Pca2_1 HfO<sub>2</sub> (111) slab in vacuum (5 cation layers), polar axis c, with 4 × (O added as a peroxide) on each face per 45 Å² cell by r2SCAN+rVV10 (remark: not checked against measurements; the relaxation didn't fully converge; without spin, though a triplet is lower in r2SCAN+rVV10) -> out-of-plane distance between metal-ion layers 1 and 2, numbered from the positively poled face 2.985 Å, out-of-plane distance between metal-ion layers 2 and 3, numbered from the positively poled face 2.927 Å, out-of-plane distance between metal-ion layers 3 and 4, numbered from the positively poled face 2.933 Å, out-of-plane distance between metal-ion layers 4 and 5, numbered from the positively poled face 3.197 Å
free-standing wurtzite (P6_3mc) ZnO(0001) slab with 7 cation layers, 2×2 cell, with 2 × (OH⁻ added on the positive face and H⁺ added on the negative face) per 36 Å² cell by r2SCAN+rVV10 (remark: not checked against measurements) -> out-of-plane distance between metal-ion layers 1 and 2, numbered from the positively poled face 2.623 Å, out-of-plane distance between metal-ion layers 2 and 3, numbered from the positively poled face 2.603 Å, out-of-plane distance between metal-ion layers 3 and 4, numbered from the positively poled face 2.608 Å, out-of-plane distance between metal-ion layers 4 and 5, numbered from the positively poled face 2.608 Å, out-of-plane distance between metal-ion layers 5 and 6, numbered from the positively poled face 2.609 Å, out-of-plane distance between metal-ion layers 6 and 7, numbered from the positively poled face 2.615 Å